DFT results

Formula & Space group & Case & Functional & Remark & Result \\
\hline
Hf$_2$Zr$_2$N$_3$ & P-1 & S substituting for N (next to 2 Hf and 4 Zr), 1 out of 12 & HISS & - & density of states within about 0.4 eV of the Fermi level 0.315 states/eV per atom \\
ditantalum nitride & P-31m & O substituting for N (site 2 of 2), 1 out of 9 & DFT (PBEsol) & - & density of states within about 0.4 eV of the Fermi level 0.423 states/eV per atom \\
WMoSTe$_3$ & Pm & - & r2SCAN+D3(BJ) & - & density of states within about 0.4 eV of the Fermi level 0.281 states/eV per atom \\
YTi$_6$Sn$_4$ & R-3m & - & HSE06 hybrid DFT & - & density of states within about 0.4 eV of the Fermi level 0.831 states/eV per atom \\
V2Cr3 & I4/mmm & neutral Cr-on-V antisite, 25-atom cell & r2SCAN meta-GGA & - & density of states within about 0.4 eV of the Fermi level 0.674 states/eV per atom \\
FePt3Ni8 & P2/m & - & DFT (PBEsol) & - & density of states within about 0.4 eV of the Fermi level 1.307 states/eV per atom; spin polarisation near the Fermi level -46.68 %; largest spin moment on one atom 2.929 μB \\
ZrTaIr$_2$ & P4/mmm & - & r2SCAN+SOC & - & density of states within about 0.4 eV of the Fermi level 0.684 states/eV per atom \\
Y$_6$As$_2$P$_3$Bi & C2 & - & HSE06 hybrid DFT & - & density of states within about 0.4 eV of the Fermi level 0.080 states/eV per atom \\
BaZnAlSi$_2$ & I-4m2 & neutral Al monovacancy, supercell size: 25 atoms & DFT (PBEsol) & - & density of states within about 0.4 eV of the Fermi level 0.341 states/eV per atom \\
TaNb2WS8 & R3m & Se substituting for S (site 5 of 8), 1 in 24 & optB88-vdW & - & density of states within about 0.4 eV of the Fermi level 0.534 states/eV per atom \\
Ti$_4$AlC$_3$ & P6$_3$/mmc & Ni substituting for Al, doped with 25% nickel & DFT-LDA & - & density of states within about 0.4 eV of the Fermi level 0.328 states/eV per atom \\
La2Ni2GeSi & P4mm & - & r2SCAN+rVV10 & - & density of states within about 0.4 eV of the Fermi level 0.735 states/eV per atom \\
VFe5Pd2 & I4/mmm & - & vdW-DF2 & doubtful & density of states within about 0.4 eV of the Fermi level 0.964 states/eV per atom; spin polarisation near the Fermi level -40.96 %; largest spin moment on one atom 2.201 μB \\
Fe$_6$In$_2$B & P-62m & - & DFT-LDA & - & density of states within about 0.4 eV of the Fermi level 0.888 states/eV per atom; spin polarisation near the Fermi level -42.07 %; largest spin moment on one atom 2.253 μB; magnetocrystalline anisotropy (positive for an easy axis) -0.053 meV/atom; magnetocrystalline anisotropy per volume (positive for an easy axis) -0.684 MJ/m³; orbital moment of the most magnetic element 0.057 μB \\
Nb$_3$Au$_2$ & I4/mmm & Cr substituting for Au, 1 out of 10 & r2SCAN+rVV10 & - & density of states within about 0.4 eV of the Fermi level 0.638 states/eV per atom; spin polarisation near the Fermi level 1.38 %; net spin moment of the cell 4.126 μB; largest spin moment on one atom 3.737 μB \\
TaWMoP$_3$ & P-6m2 & - & optB88-vdW & - & density of states within about 0.4 eV of the Fermi level 0.434 states/eV per atom \\